Within GGA-PBEsol, the (10-10) facet of Zr6CN2 (P-31m) (19.6 Å thin film) is found to have a density of states within about 0.2 eV of the Fermi energy of 0.978 states/eV per atom.